Within PBEsol on HSE06 geometries, a nearest-neighbor C$_{\mathrm{O}}$–N$_{\mathrm{O}}$ pair in alpha-aluminium oxide [R$\bar{3}$c] (charge +2, spin 1/2, about C1 symmetry, nucleus: Al with 5 O at 1.86 to 2.00 Å and 1 N at 1.96 Å, 2.86 Å from the atom with the most spin) (remark: the sign means little, as η is near 1) is found to have an aluminum-27 nuclear quadrupole coupling eQV_zz/h of -2.73 MHz.